DFT results

crystal	system	functional	volume [Å^3/atom]
half-Heusler ErPtBi	+1% biaxial strain in the (001) plane	r²SCAN	25.1